SrAgO2 (C2/m), +1.2% uniaxial strain along [001]; rMGGAC; computed smallest direct gap 0.936 eV
Sr₂SiO₄ (Fddd); r2SCAN; lattice parameter a 6.404 Å; lattice constant b 10.19 Å; length of lattice vector c 12.96 Å; mass density 4.200 g/cc; average nearest-neighbour interatomic distance 1.882 Å; vs measured: Sr2SiO4 (phase not stated): density = 4.5 g/cm³
MgLaZn (P6̄2m); vdW-DF-cx; formation enthalpy -0.3 eV/atom
SrCaLa₂Au (P4/mmm); HSE06 (remark: without LO-TO splitting); highest Γ-point phonon frequency 201 cm⁻¹
B2 CoAl (Pm-3m), +4.5% shear strain between [001] and [110]; MS-B86bl; electronic density of states near the Fermi level (within about 0.2 eV) 0.412 states/eV per atom; mean magnitude of the group velocity on the Fermi surface 2.894 10⁵ m/s; strain energy E_s 11.46 meV atom⁻¹; shear stress σ_s 7.148 GPa
Ba₂YAsO₆ (Fm3̄m); PBEsol; lowest optical phonon frequency at Γ (imaginary shown as negative) 117.3 cm⁻¹; mean κ_lat (T = 300 K) 7.366 W/m-K; direction-averaged lattice contribution to the thermal conductivity at 300 K with every element isotopically pure 7.391 W/m-K; orientationally averaged electronic relative permittivity ε_r,∞ 4.511; direction-averaged n(0) 2.124; signed birefringence (n_ε − n_ω) 0.000
LaTeF (P4/nmm); SOGGA; volume per atom 22 Å³ per atom
Hf2Mo (Cmcm), +2% uniaxial strain along [010]; WC; electronic density of states near the Fermi level (within about 0.2 eV) 1.184 states/eV per atom
Sc₂HfVO (P4/mmm); PBEsol (remark: not the ground state); speed of sound (shear waves, polycrystal) 3.143 km/s; Debye temperature from elastic wave velocities 411.1 K
MoSSe (P2₁/m); r²SCAN+rVV10; mass density 5.811 g/cc; average nearest-neighbour interatomic distance 2.449 Å; lattice parameter a 5.904 Å; lattice constant b 3.229 Å; length of lattice vector c 6.205 Å; conventional unit-cell parameter β 90.45 degrees
Pb₂HfTiO₆ (Imm2), P = 12 GPa; PBEsol; lowest optical phonon frequency at Γ (imaginary shown as negative) 16.88 cm⁻¹
AgRhS₂ (P3̄m1), same cell size and shape as NaRhS₂; r²SCAN+D3(BJ)-ATM (remark: without LO-TO splitting); highest Γ-point phonon frequency 304 cm⁻¹
CuIn₄AlSe₈ (P4̄2m); DD-r²SCANH; computed bandgap 1.4 eV
BeZn₃SeTe₃ (Pmm2); r²SCAN+rVV10; volume per atom 25 Å³ per atom
ZrPt2S2Se4 (C2/m); r²SCAN+D3(BJ) (remark: without LO-TO splitting); highest Γ-point phonon frequency 316 cm⁻¹
GaBr₂I (P6₃/mmc), biaxially strained by -0.5% in the (112̄0) plane; r2SCAN; volume per atom 41 Å³ per atom
RbKNaP (P63mc); MS-PBEl; CBM effective mass 0.17 m₀
In6NP4As (P3m1), at 2 GPa; r²SCAN50; volume per atom 23 Å³ per atom
CsNaCrCl₆ (P312); r2SCAN; mass density 2.367 g/cc; average nearest-neighbour interatomic distance 2.487 Å; lattice parameter a 6.732 Å; length of lattice vector c 7.516 Å; mean distance d_avg of the 6 nearest atoms from the Cr site 2.308 Å
VCr₃B₈ (P6/mmm); r2SCAN; electronic density of states near the Fermi level (within about 0.4 eV) 0.325 states/eV per atom; spin polarization P close to the Fermi level 16.82 %; highest phonon frequency at q = 0 for the cell used in the calculation 919.1 cm⁻¹; largest local magnetic moment (spin contribution) 2.057 μ_B; mixing energy relative to VB₂ and CrB₂ in the P6/mmm structure -4.470 meV atom⁻¹
Ga₇N₂P₅ (R3m); OFR2 (remark: doubtful: it includes the strain energy of another functional's geometry); formation enthalpy -0.3 eV/atom
HfTiMnCo (P4mm); r2SCAN; lowest optical phonon frequency at Γ (imaginary shown as negative) 115.3 cm⁻¹
TiMoN₂ (P312); PBEsol; elastic stiffness constant C33 804.6 GPa; elastic stiffness constant C44 280.0 GPa; Poisson's ratio (Hill) 0.227; isotropic aggregate V_P 9.230 km/s; speed of sound (shear waves, polycrystal) 5.486 km/s; Debye temperature from elastic wave velocities 851.0 K
SiGe (C2/c); MS-PBEl; volume per atom 21 Å³ per atom